DFT results

Within PBEsol, SrNi2Zn3 (P6/mmm) is found to have a lowest Γ-point phonon frequency excluding acoustic modes (imaginary reported as negative) of 96.94 cm⁻¹, a phonon contribution to the basal-plane electrical resistivity at 300 K of 19.35 μΩ cm, a c-axis ρ_e-ph at 300 K of 8.562 μΩ cm, an electron-phonon mass enhancement parameter λ of 0.348 and an average distance an electron travels between collisions at 300 K of 8.001 nm. Y3ScC2Te2 (P3m1) was studied in PBEsol, where its lowest Γ-point phonon frequency excluding acoustic modes (imaginary reported as negative) equals 73.20 cm⁻¹, its phonon contribution to the basal-plane electrical resistivity at 300 K equals 47.94 μΩ cm, its c-axis ρ_e-ph at 300 K equals 223.1 μΩ cm, its electron-phonon mass enhancement parameter λ equals 0.299 and its average distance an electron travels between collisions at 300 K equals 6.379 nm. CsLiS (R-3m) was studied in PBEsol, where its lowest Γ-point phonon frequency excluding acoustic modes (imaginary reported as negative) equals 37.21 cm⁻¹. Hf4N (Cmmm) (fixed Ti4N cell) was studied in MACE-MPA-0 (machine-learned potential), where its lowest Γ-point phonon frequency excluding acoustic modes (imaginary reported as negative) equals -45.70 cm⁻¹. Mo4Pt (R-3m) was studied in PET-OMat-S (machine-learned potential), where its lowest Γ-point phonon frequency excluding acoustic modes (imaginary reported as negative) equals 94.65 cm⁻¹. Within PBEsol, SrCaCdAsSb (Cmc21) (uniaxially strained by +1% along [100]) is found to have a lowest Γ-point phonon frequency excluding acoustic modes (imaginary reported as negative) of 48.38 cm⁻¹. NaLiNb2S4 (P-3m1) was studied in PET-OMAD-S (machine-learned potential), where its lowest Γ-point phonon frequency excluding acoustic modes (imaginary reported as negative) equals 54.77 cm⁻¹. MoS2 (P42/mnm) was studied in HSE06, where its lowest Γ-point phonon frequency excluding acoustic modes (imaginary reported as negative) equals -56.73 cm⁻¹. Within r2SCAN, ordered Zn0.5Hg0.5SnO3 (R3) is found to have a lowest Γ-point phonon frequency excluding acoustic modes (imaginary reported as negative) of 69.10 cm⁻¹. Zr2CSi (Pmn21) was studied in PET-OMat-S (machine-learned potential) (remark: doubtful: it relaxed to a cell whose proportions differ from the given one's by over 8%), where its lowest Γ-point phonon frequency excluding acoustic modes (imaginary reported as negative) equals 100.0 cm⁻¹. Within LDA, AlN (F-43m) (applied [001]–[110] shear of +2.4%) is found to have a lowest Γ-point phonon frequency excluding acoustic modes (imaginary reported as negative) of 656.0 cm⁻¹. pyrophanite (TiMnO3) (R-3) was studied in MACE-MPA-0 (machine-learned potential) (remark: not the ground state), where its lowest Γ-point phonon frequency excluding acoustic modes (imaginary reported as negative) equals 151.4 cm⁻¹. Within r2SCAN+D3(BJ)-ATM, Zn2GeO4 (I-42m) is found to have a lowest Γ-point phonon frequency excluding acoustic modes (imaginary reported as negative) of 139.4 cm⁻¹, a one-third of the trace of the high-frequency dielectric tensor of 3.352, an orientationally averaged refractive index in the long-wavelength limit of 1.831 and a linear birefringence (e-ray index minus o-ray index) of 0.014. Experimentally, Zn2GeO4 (hexagonal, R-3) has a refractive index of 1.769 (at 589 nm, in the basal plane). Within PET-MAD-S 1.6 (machine-learned potential), CaZnGeSe4 (I-4) is found to have a lowest Γ-point phonon frequency excluding acoustic modes (imaginary reported as negative) of 58.33 cm⁻¹. ordered YSc0.5Al0.5N2 (Pmmm) was studied in vdW-DF3-opt2, where its lowest Γ-point phonon frequency excluding acoustic modes (imaginary reported as negative) equals -289.1 cm⁻¹. Within HSE06, Hf4Au4InGa3 (P-43m) is found to have a lowest Γ-point phonon frequency excluding acoustic modes (imaginary reported as negative) of 85.10 cm⁻¹.